DFT results

At the DFT-r2SCAN level, Ag substituting for Al at the (211) twin boundary in θ-CuAl2 (most stable site, one solute atom per 0.74 nm²) shows a shortest Ag-Al distance from the solute of 2.58 Å, a shortest Ag-Cu distance from the solute of 2.61 Å, a Bader charge of the Ag solute of -1.07 e and a Voronoi volume of the Ag solute of 15.9 Å³.